Calculated properties

With LDA, we obtain for a nanosheet of berndtite (S2Sn) [P-3m1] (2L) an ionization energy of 6.85 eV. Experiment gives S2Sn (P-3m1) an ionisation energy of 6.54 eV.

Calculations on a nanosheet of Al2GaInSe6 [Cm] (2L) with LDA (remark: doubtful) yield an ionization energy of 5.95 eV.

Calculations on the (110) surface of thortveitite-type In2Ge2O7 [C2/m] (5.3 Å film) with PBE yield an ionization energy of 7.40 eV.

With PBEsol, we obtain for the (100) surface of HfSiO4 [P-421m] (6.7 Å film) an ionization energy of 7.86 eV.